Simulation summary

Compound; System; Method; Remark; Energy of the final state with respect to the neutral site plus free H2 [eV]
oxygen vacancy (V_O) close to the interface between amorphous HfO2 and amorphous SiO2 (model 2); 1.2 Å into the amorphous SiO2 from interface 1, total charge 0, reaction: Si-Si + H2 → Si-H + H-Si; r2SCAN+rVV10; "one path at one site in one model; an end point may not be fully relaxed; may include a change elsewhere in the stack; the products have a lower arrangement; not checked against measurements"; 0.32